DFT results

Cs1 I6 Rb1 Sn1 (P4$_{2}$/mmc)
functional: PBEsol
relative energy vs. F$\bar{4}$3m ordering: -0.241 meV/atom

Ag1 Al1 Pt1 Ru1 (P4/nmm)
functional: PET-OMat-S (machine-learned potential)
relative energy vs. F$\bar{4}$3m ordering: 16.62 meV/atom